Al1 Cr2 Lu1 O6 (space group R3, no. 146)
functional: HSE06
calculated Eg: 4.26 eV

C4 Hf1 Si3 (space group Amm2, no. 38)
functional: MN15-L
calculated Eg: 1.24 eV

ZnAsP (space group I212121), on the lattice of CdAsP
functional: r2SCAN
calculated Eg: 0.36 eV

NbSnTe4, sheet
functional: LDA
calculated Eg: 0.00 eV

Al2 As3 In4 Sb3 (space group P-4m2, no. 115), biaxially strained by -1.2% in the (001) plane
functional: optB88-vdW
calculated Eg: 0.00 eV

Ba2OsBiO6 (space group R-3)
functional: LDA
remark: doubtful: the gap is so narrow that the bands may be crossed or inverted
calculated Eg: 0.02 eV

AuAgS4 (space group P2/c), +2% biaxial strain in the (001) plane
functional: B1WC
calculated Eg: 1.33 eV

Ag1 Cl6 Co1 K2 (space group P-3m1, no. 164)
functional: WC
calculated Eg: 0.83 eV

As5 B1 Ga2 In2 (space group Cm, no. 8)
functional: M05
calculated Eg: 1.59 eV

Ba2FePtO6 (space group Fm-3m), +1.6% biaxial strain in the (110) plane, other dimensions held
functional: HSE06
calculated Eg: 0.00 eV

Cs1 F2 Tl1 (space group Amm2, no. 38)
functional: optB88-vdW
remark: doubtful: it relaxed to a cell whose proportions differ from the given one's by over 8%
calculated Eg: 3.14 eV

Cd6S5Se (space group P31m)
functional: PBEsol
calculated Eg: 0.97 eV

As2 Li1 Pd1 Sr2 (space group Pmmn, no. 59)
functional: PBEsol
calculated Eg: 0.00 eV

Co2 Ni3 Pt2 (space group C2/m, no. 12), under uniaxial strain of +2.4% in the [010] direction, other dimensions fixed
functional: HSE06
remark: doubtful: it relaxed to a cell whose proportions differ from the given one's by over 8%
calculated Eg: 0.00 eV

Ca1 Ge1 O6 P2 (space group R-3, no. 148)
functional: AK13
remark: doubtful: the cell's symmetry or starting geometry may have kept it from a lower structure
calculated Eg: 0.00 eV

Li2S (space group Pnma)
functional: HSE06@PBE
calculated Eg: 4.89 eV

Hf1 Mo2 N5 Ti2 (space group R-3m, no. 166)
functional: HSE06
calculated Eg: 0.00 eV

Re3 Sb2 V3 (space group R32, no. 155)
functional: HSE06
calculated Eg: 0.00 eV

C3 Si2 Ta1 (space group P3m1, no. 156), at 6 GPa
functional: PBEsol
calculated Eg: 0.00 eV

C4 Mo1 Si1 W2 (space group P3m1, no. 156), ordered P3m1 structure with 30% unlike-atom pairs
functional: OFR2
calculated Eg: 0.00 eV

Ti2Ir3Ru3 (space group P-3m1)
functional: HSE12s+SOC
calculated Eg: 0.00 eV

Ag2 Co1 Sc3 (space group Cmmm, no. 65), +2.4% (001) biaxial strain, out-of-plane dimension fixed
functional: HSE06
calculated Eg: 0.00 eV

COS (space group R3m)
functional: LDA
calculated Eg: 4.22 eV

Pd1 Ta4 (space group I4/m, no. 87)
functional: WC
calculated Eg: 0.00 eV